We ran HSE06 ΔSCF on a Si atom (bonded to 1 H at 1.48 Å and 3 Si at 2.31 to 2.35 Å; bonded to the added H; 2.0 Å into the Si from the interface) at N on Si's site with added H (charge 0; 3.5 Å into the Si from the interface) in a stack of SiO2 on (001)-oriented Si (remark: atoms' shifts narrowly missed their lab check; one small model of the interface; the frozen core made Si's shifts 12% too large in test molecules) and found that its core-level Si 2p binding-energy shift (relative to the same atom without the defect) is -0.16 eV.